amorphous SiO2 with 4.1 OH per nm², reaction O-[C4H12NSi]* + HfI4 → O-HfI3* + [C4H12NSi]I at a full inhibitor layer of bis(dimethylamino)dimethylsilane (bound by SiMe2(NMe2)2 + H* → SiC4H12N* + C2H7N; 2.1 per nm²), 1.45 nm² cell, gas at 10 Pa / transition-state theory on ωB97M-V//r2SCAN+rVV10 (remark: not checked against measurements; one patch of a glass that a learned potential made; the slab has a lower form; with estimated vibrations) / log10 k_fwd (k_fwd in s⁻¹, adsorbed reactant) at 250 °C: -5.0
bare W(110), reaction [C2H3O2]* + MoCp2H2 → H* + [C2H3O2]MoH(C5H5)2* (MoCp2H2 = bis(cyclopentadienyl)dihydridomolybdenum) at a full inhibitor layer of acetic acid (bound by AcOH → C2H3O2* + ½ H2; 7.4 per nm²), less one molecule per cell,, 1.48 nm² cell, gas at 10 Pa / transition-state theory on optB88-vdW//r2SCAN+rVV10 (remark: not checked against measurements; from a constrained structure, not a true saddle; with estimated vibrations) / log10 k_fwd (k_fwd in s⁻¹, adsorbed reactant) at 250 °C: -59.8